Computed values

According to rev-vdW-DF2//r2SCAN+rVV10, the reaction O-H* + Ru(PhEt)(Et-chd) → O-Ru(Et-chd)(PhEt·H)* (Ru(PhEt)(Et-chd) = (1-ethyl-1,4-cyclohexadiene)(ethylbenzene)ruthenium) on amorphous InGaZnO4 surface with an OH density of 6.9 nm⁻² (surface cell area 1.16 nm²) (remark: not checked against measurements; one patch of a glass that a learned potential made; the slab has a lower form) has a reaction energy before product desorption, relative to the separated reactants of -0.34 eV.

At the HSE06-D3(BJ)//r2SCAN+rVV10 level, the reaction C2H3O2* + H2O → AcOH + OH* at a full inhibitor layer of acetic acid (bound by AcOH + OH* → C2H3O2* + H2O; 6.7 per nm²) on amorphous HfO2 surface with an OH density of 6.7 nm⁻² (surface cell area 1.19 nm²) (remark: r2SCAN+rVV10 missed its lab check on layers' densities and losses; one patch of a glass that a learned potential made) shows a reaction energy before product desorption, relative to the separated reactants of 0.29 eV, a ΔEr for non-interacting reactants going to non-interacting products of 0.97 eV and an E_des of the gaseous product of 0.68 eV.